First-principles data

The band of the Si-O stretch of OH bonded to Si (the lower in wavenumber of 2 such; one mode per cell) at the reacting site before the step O-H* + O-Ru(EtCp)* → (O)2Ru* + EtCpH (earlier: Ru(EtCp)(dmpd) binds at O-H and loses dmpd as Hdmpd; dmpd = 2,4-dimethylpentadienyl) on amorphous SiO$_{2}$ with a surface OH density of 4.1 nm⁻² (slab model with a cell area of 1.5 nm²) was studied in PBEsol (remark: such values missed their lab check in r2SCAN+rVV10; one small patch, and a learned potential made the glass), where its band position (harmonic approximation) equals 882 cm^-1.